Calculated properties

| Compound | Case | Functional | Remark | Result |
|---|---|---|---|---|
| gaseous ScEt2(NH2) | name: amidodiethylscandium | PBE0-D3(BJ)//ωB97X-D3(BJ) | not checked against measurements | vertical ionization energy 7.71 eV; adiabatic ionization energy 7.11 eV; adiabatic electron affinity (the anion is rearranged) 0.32 eV; anion vertical detachment energy (the anion is rearranged) 0.67 eV |
| gaseous AlMe2(hmds) | name: (bis(trimethylsilyl)amido)dimethylaluminium | PBE0-D3(BJ)//ωB97X-D3(BJ) | - | vertical ionization energy 8.06 eV |
| gaseous Fe(acac)3 | name: tris(acetylacetonato)iron | B2GP-PLYP-D3(BJ)//ωB97X-D3(BJ) | not checked against measurements | vertical ionization energy 8.18 eV; vertical electron affinity 1.53 eV; anion vertical detachment energy 2.49 eV |
| gaseous WOCl4(OH2) | name: aquatetrachlorooxotungsten | CCSD(T)//ωB97X-D3(BJ) | not checked against measurements | vertical ionization energy 10.80 eV; adiabatic ionization energy 9.99 eV; vertical electron affinity 3.18 eV; adiabatic electron affinity 3.52 eV; anion vertical detachment energy 3.77 eV |